{"formula": "gas-phase EI fragmentation pathway SiOClBr + e⁻ → SiOCl + Br⁺ + 2e⁻", "xc": "r2SCAN-D4//ωB97X-D3(BJ)", "remark": "not checked against measurements", "thermochemical onset at 0 K [eV]": 15.38}
{"formula": "a 2-atom Cu cluster on Mo(110)", "case": "lowest form found, unreacted with the surface", "xc": "r2SCAN+rVV10", "remark": "this method missed its lab check", "cluster binding energy per atom vs. separated adatoms on the surface (positive = bound) [eV]": 0.14, "dissociation energy for loss of one atom as an isolated adatom [eV]": 0.27, "energy per atom above the bulk-metal reference [eV]": 0.25, "average binding energy per atom of the supported cluster, free-atom reference (positive = bound) [eV]": 3.89}
{"formula": "the gas-phase reaction Si(CH3)3(OCH(CH2N(CH3)2)(CH3)) → Si(CH3)3(OC(CH2)(CH3)) + HN(CH3)2", "xc": "rev-vdW-DF2//PBE0-D3(BJ)", "remark": "not checked against measurements", "enthalpy of reaction at 298 K [kJ/mol]": 56.3}
{"formula": "gas-phase reaction Al(N(CH3)2)2(MeCp) → Al(cyclo[C(CH2)CHCHCHCH])(N(CH3)2) + HN(CH3)2", "xc": "PBE0-D3(BJ)", "TS imaginary mode frequency (absolute value) [cm-1]": 290, "C-H separation at the saddle point for the dissociating bond [Å]": 1.685, "Al-N separation at the saddle point for the dissociating bond [Å]": 1.965, "TS N···H distance (bond formation) [Å]": 1.137}
{"formula": "wurtzite AlN with Mg on 16.7% of the cation sites and Ti on 16.7% of the cation sites", "case": "(0001) film at +3% biaxial strain, one quasi-random Al32Mg8Ti8N48 cell", "xc": "r2SCAN+rVV10", "ECN(Al)": 3.9, "mean bond length around Al [Å]": 1.915, "ECN(Mg)": 4.0, "mean bond length around Mg [Å]": 2.081, "ECN(Ti)": 3.9, "mean bond length around Ti [Å]": 1.940}
{"formula": "5-layer stack of MoS2 in AbA CaC BcB CaC AcA stacking", "case": "sites lettered from the bottom, anions in capitals", "xc": "rev-vdW-DF2 with spin-orbit coupling", "remark": "not checked against measurements", "calculated energy gap [eV]": 0.92}
{"formula": "SiO2 layer on Si0.75Ge0.25(110) strained to match silicon in-plane", "case": "Si dangling bond (backed by three Si, a centre of the Pb family) with added F near the interface, 0.8 Å into the Si0.75Ge0.25 from interface 2", "xc": "HSE", "remark": "one site in one model; the site was built around H, so may be tight; a lower structure may be missing; not checked against measurements", "binding energy E_b referenced to an isolated F atom, positive for a bound state, with the defect charge unchanged at 0 [eV]": 5.34, "binding energy (BE) relative to gas-phase atomic F (E_F − E_VBM = 0 in Si0.75Ge0.25, positive means bound) [eV]": 5.34, "binding energy relative to an isolated F atom with the Fermi level at midgap of Si0.75Ge0.25 (positive = bound) [eV]": 5.34, "F binding energy E_b (free-atom reference, positive if bound, E_F at the Si0.75Ge0.25 CBM) [eV]": 5.30}
{"formula": "an O vacancy near the interface of Al2O3 on 4H-SiC(0001)", "case": "0.5 Å into the amorphous Al2O3 from interface 2, the C face, (000-1), of 4H-SiC against Al2O3, at a site bonded to 1 Al + 1 C", "xc": "TASK", "remark": "one site in one model; one charge is only metastable; the same calculation in HSE06 missed its lab check", "ε(+1/0) − E_VBM, 4H-SiC [eV]": -0.48}
{"formula": "SiMe2(NMe2)2 adsorbed on hydroxylated monoclinic HfO2(-111), with 2.3 terminal OH and 2.3 bridging OH per nm²", "case": "coverage 0.76 per nm², intact", "xc": "RPBE-D3//r2SCAN+rVV10", "remark": "not checked against measurements", "adsorption energy E_ads (negative = exothermic) [eV]": -1.21}
{"formula": "bare α-Al2O3(0001)", "case": "surface Al atom (bonded to 3 O, and to Cl of the adsorbate; 0.3 Å above the adsorbate-free surface's top heavy atom) beside intact adsorbed SiMe3Cl, coverage 0.73 per nm²", "xc": "r2SCAN ΔSCF on r2SCAN+rVV10 geometries", "remark": "its lab check passed, but had no case like this; at best metastable, as a reacted form is lower", "binding energy offset of the aluminum 2p3/2 photoemission peak from the substrate's own peak [eV]": -0.03, "ΔBE_initial(Al 2p3/2) vs. substrate peak [eV]": -0.31, "Al 2p3/2 XPS shift due to final-state effects, measured from the substrate's own peak [eV]": 0.28}
{"formula": "Cl/Si(001)-(2×1) with ε∥ = +1.5%", "case": "reaction H2(g) + Cl* → H* + HCl(g) (exchange with a surface group; the two bonds swap partners) at a surface Si atom, 2.44 nm² cell", "xc": "transition-state theory on ωB97M-V//r2SCAN+rVV10 with a CCSD(T) cluster correction", "remark": "not checked against measurements", "log10 of the gas-surface reaction rate in s⁻¹ per free site at a reactant gas pressure of 1 Torr and 400 °C": -11.4, "log10 of the gas-surface reaction rate in s⁻¹ per free site at a reactant gas pressure of 1 Torr and 600 °C": -7.8, "log10 of the gas-surface reaction rate in s⁻¹ per free site at a reactant gas pressure of 1 Torr and 800 °C": -5.5, "log10 of the gas-surface reaction rate in s⁻¹ per free site at a reactant gas pressure of 1 Torr and 1000 °C": -4.0}
{"formula": "gaseous WOBr4⁻", "case": "doublet, anion of: tetrabromooxotungsten", "xc": "ωB97X-D3(BJ)", "W–O interatomic distance [Å]": 1.669, "W–Br distance (center to ligand) [Å]": 2.498, "min ∠Br-W-Br [degrees]": 86, "θ_max(Br–W–Br) [degrees]": 149, "θ(Br–W–O) [degrees]": 105}
{"formula": "CH3CH(CH3)O/Al3Ti(110) adlayer system with Al termination", "case": "1.4 nm² cell", "xc": "r2SCAN+rVV10//rev-vdW-DF2", "remark": "not checked against measurements; the surface itself rearranges", "integral formation energy per adsorbate at 5.7 nm⁻² coverage, vs. CH4(g), H2O(g) and H2(g) [eV]": 1.24}
{"formula": "amorphous Al2O3 layer between (110)-oriented tungsten electrodes with an additional 6.2 oxygen atoms per square nanometre", "case": "O atom (bonded to 1 Al at 1.80 Å and 2 W at 2.04 to 2.05 Å; 1.7 Å into the amorphous Al2O3 from the electrode's outer plane) in a stack", "xc": "LAK ΔSCF on r2SCAN geometries", "remark": "atoms' shifts narrowly missed their lab check; one small model of the interface; the stack has a lower, rebuilt form; the shift's zero is unsure by a few tenths of an eV", "O 1s CLS vs. mean BE in a-Al2O3 at 3–5.5 Å from the metal [eV]": -1.45}
{"formula": "the second transition state in the aqueous cleavage of the As-O bond of As(OH)2-OAs(OH)2 (a cluster model of the native oxide of a III-V compound of As) by OH⁻", "case": "3 further explicit waters, etchant at 1 mol/L, associative path; at this point: As-O breaks", "xc": "ωB97M-V/SMD//B3LYP-D4", "Wiberg bond index of the As–O bond to the leaving group": 0.06, "charge of the central As in Knizia's intrinsic atomic orbital scheme [e]": 1.36, "leaving-oxygen IAO charge [e]": -1.15}
{"formula": "free pair of neutral neon and scandium atoms", "case": "lowest electronic state found, positive if the Sc end is positive", "xc": "scalar-relativistic r2SCAN", "dipole moment at R = 0.125 Å [D]": -1.77, "dipole moment at R = 0.15 Å [D]": -2.23, "dipole moment at R = 0.2 Å [D]": -2.64, "dipole moment at R = 0.25 Å [D]": 2.99, "dipole moment at R = 0.3 Å [D]": 1.72, "dipole moment at R = 0.35 Å [D]": 1.03}
{"formula": "interstitial oxygen in a monoclinic HfO2(001) stack between Ti3AlC(001) electrodes", "case": "1.9 Å from the electrode's outer plane at interface 1, 7.5×10¹³ per cm²", "xc": "GGA-PBEsol", "remark": "one site in one model; not checked against measurements", "E_f(E_F,electrode) relative to molecular O2 [eV]": -5.31}
{"formula": "HCHO* ⟶ HCO* + H* at the Si-terminated (011) facet of RhSi (MnP structure type, lattice constants b < a < c)", "xc": "optB88-vdW//rev-vdW-DF2", "remark": "the same calculation in rev-vdW-DF2 missed its lab check", "intrinsic activation energy of the surface step, from the adsorbed reactant [eV]": 0.98, "transition-state energy relative to the gas-phase reactant [eV]": -0.63}
{"formula": "gas-phase dissociative electron attachment e⁻ + 4-MeOC6H4NH2 → C7H8NO (SMILES COc1ccc([NH])cc1) + H⁻", "case": "parent molecule: 4-methoxyaniline", "xc": "r2SCAN-D4//ωB97X-D3(BJ)", "remark": "not checked against measurements", "thermochemical onset at 0 K [eV]": 2.85}
{"formula": "N on O's site in amorphous In-Ga-Zn oxide (In:Ga:Zn = 1:3:2)", "case": "at an O site originally bonded to Ga at 1.84 Å, Zn at 1.98 Å, Ga at 2.01 Å, Zn at 2.16 Å", "xc": "HISS", "remark": "a learned potential made the glass; not checked against measurements, and a related check on crystals missed; a single hole may be bound too weakly; one site in one model", "effective electron correlation energy (U) [eV]": -0.62}
{"formula": "borophosphosilicate glass (BPSG) with 3 B and 2 P atoms per 14 Si atoms (Si28B6P4O75 cell)", "case": "reaction B-O + H2 → B-H + H-O of one molecule with one B-O bond, at one 1.36 Å bond picked for a low product, with the attacked B bonded to 3 O, and the leaving O to 1 B and 1 Si at an angle of 149° to the bond, in the product", "xc": "r2SCAN+rVV10", "remark": "the glass is a bond-switching model; other bonds change too", "interatomic distance from the attacked B center to the leaving-group O [Å]": 3.40, "internuclear distance r between the target boron and the molecule's hydrogen atom that attacks it [Å]": 1.19, "r(attacking H···transferred H) [Å]": 4.07, "distance of the transferred hydrogen atom from the leaving oxygen atom [Å]": 0.98}
{"formula": "monolayer of SnSe isostructural with SnS", "case": "at -1% biaxial strain, uniform polarization reversal at fixed lattice, s is the path length over all atoms", "xc": "r2SCAN+rVV10", "remark": "not checked against measurements", "energy at reaction coordinate s = 0.09 Å with respect to the initial structure [meV per 4-atom cell]": 6.6, "energy at reaction coordinate s = 0.17 Å with respect to the initial structure [meV per 4-atom cell]": 23.0, "energy at reaction coordinate s = 0.27 Å with respect to the initial structure [meV per 4-atom cell]": 44.4, "energy at reaction coordinate s = 0.37 Å with respect to the initial structure [meV per 4-atom cell]": 51.6, "energy at reaction coordinate s = 0.45 Å with respect to the initial structure [meV per 4-atom cell]": 51.0}
{"formula": "free-standing monolayer WSi2N4", "xc": "dielectric-dependent range-separated hybrid r2SCAN", "remark": "such values missed their lab check", "E_VBM − E_vac [eV]": -5.79}
{"formula": "amorphous Ga-Zn-O with Ga:Zn = 2:1", "case": "Ga atom (bonded to 4 O; 2.37 Å from the defect) at an O vacancy holding one H (charge +1; as H on metal; the missing O was bonded to 2 Ga and 2 Zn; nearest metals Ga at 1.8 Å, Zn at 2.1 Å, Ga at 2.4 Å, Zn at 2.6 Å and Ga at 3.4 Å)", "xc": "r²SCAN", "remark": "such values missed their lab check; a learned potential made the glass; the sign means little, as η is near 1", "⁷¹Ga quadrupolar coupling constant C_Q [MHz]": -23.5, "quadrupole asymmetry parameter η": 0.97}
{"formula": "the gas-phase dissociation GeHMe3 → GeMe3 + H", "xc": "r2SCAN-D4//ωB97X-D3(BJ)", "remark": "not checked against measurements", "energy required to break the bond at T = 0 K [eV]": 3.51}
{"formula": "Hf2Hg", "sg": "I4/mmm", "xc": "RPBE + Boltzmann transport with electron-phonon scattering", "remark": "the same calculation in r2SCAN missed its lab check; the lattice has imaginary phonons at 295 K in one or more functionals", "a-axis phonon-limited resistivity at 295 K [uOhm cm]": 50.1, "ρ_c(295 K), phonon-limited [uOhm cm]": 74.8, "phonon-limited ρ (295 K, from direction-averaged σ) [uOhm cm]": 56.3, "carrier mean free path of the electrons at 295 K, as the ρλ product over the electron-phonon resistivity [nm]": 2.50}
{"formula": "gas-phase ion-pair formation e⁻ + Si(NH2)(NMe2)2 → Si(NH2)(NMe2)⁺ + NMe2⁻ + e⁻", "xc": "r2SCAN-D4//ωB97X-D3(BJ)", "remark": "not checked against measurements", "thermochemical onset at 0 K [eV]": 9.13}
{"formula": "InGaZnO4", "sg": "P2/m", "case": "defect pair of an oxygen vacancy and nitrogen substituting for oxygen (V_O–N_O), Ga and Zn ordered in rows, charge -1, C1 symmetry, local vibrational mode: the only one, mainly a stretch of Ga-N", "xc": "RPBE at r2SCAN's lattice", "remark": "its lab check passed, but had no case like this", "vibrational frequency in the harmonic approximation [cm-1]": 754}
{"formula": "the gas-phase ion-pair formation e⁻ + tBuOH → CH3C(CH2)(CH3)OH⁺ (rearranged) + H⁻ + e⁻", "case": "parent molecule: tert-butanol", "xc": "CCSD(T)//ωB97X-D3(BJ)", "remark": "not checked against measurements", "thermochemical onset at 0 K [eV]": 9.56}
{"formula": "the gas-phase dissociative ionization e⁻ + NH2Cl → NH2 + Cl⁺ + 2 e⁻", "xc": "CCSD(T)//ωB97X-D3(BJ)", "remark": "not checked against measurements", "thermochemical onset at 0 K [eV]": 15.41}
{"formula": "gas-phase ion-pair dissociation e⁻ + MnF4 → MnF3⁺ + F⁻ + e⁻", "xc": "CCSD(T)//ωB97X-D3(BJ)", "remark": "not checked against measurements; some of this molecule's thresholds have a large triples correction", "thermochemical onset at 0 K [eV]": 10.83}
{"formula": "LiRuSn4", "sg": "I4/mcm", "case": "r2SCAN structure", "xc": "r2SCAN+SOC + Boltzmann transport with a constant mean free path", "remark": "the same calculation in r2SCAN missed its lab check; so anisotropic that a polycrystal's value can lie far from the mean", "apparent carrier concentration from the magnitude of the mean Hall coefficient at 295 K [×10²² cm⁻³]": 0.636, "carrier Hall mobility normalised to a mean free path of 1 nm at 295 K [cm²/Vs]": 4.58}